Calculated properties

When an intermediate of the gas-phase ligand exchange Mo(CH2CHCH2)Cp(CO)2 + TiCl4 → MoCpCl(CO)2 + Ti(CH2CHCH2)Cl3 (singlet spin state, old bonds retained alongside the new) is calculated with ωB97X-D3(BJ), the r(Mo–C) of the scissile bond is 2.38 Å, the Mayer bond order (MBO) of the Mo–C bond cleaved during the reaction is 0.95, the r(Ti–Cl) of the scissile bond is 2.38 Å, the Mayer bond order (MBO) of the Ti–Cl bond cleaved during the reaction is 0.64, the Mo-Cl internuclear distance for the bond formed in going from reactants to products is 2.53 Å and the Mayer bond order of the Mo–Cl bond formed in the reaction is 0.62.
We ran ωB97X-D3(BJ) on the precursor complex in the gas-phase ligand metathesis of Mo(CH2CHCH2)4 with Zn(C2H5)2 giving Mo(CH2CHCH2)3(C2H5) and Zn(CH2CHCH2)(C2H5) (spin-zero state) and found that its r(Mo–C) of the scissile bond is 2.28 Å, its Mayer bond order (MBO) of the Mo–C bond cleaved during the reaction is 1.84, its r(Zn–C) of the scissile bond is 1.96 Å, its Mayer bond order (MBO) of the Zn–C bond cleaved during the reaction is 0.96, its Mo-C internuclear distance for the bond formed in going from reactants to products is 5.18 Å and its Mayer bond order of the Mo–C bond formed in the reaction is 0.00.